First-principles data

Zn$_{2}$YLaCa$_{2}$ in Pm, #6 by optB88-vdW (remark: doubtful: it includes the strain energy of another functional's geometry) → mixing enthalpy with respect to I4mm CaLaZn and I4mm CaYZn 11.45 meV atom⁻¹